Simulation summary

Sr₃Be₃SbAs₂H₃ (R3, rhombohedral) by PET-OMAD-S (machine-learned potential) -> ΔEf -0.71 eV/atom